Computed values

akimotoite (MgSiO3) (R-3), +3% biaxial strain in the (0001) plane by r2SCAN => lowest zone-center optical phonon frequency (negative if imaginary) 273.5 cm⁻¹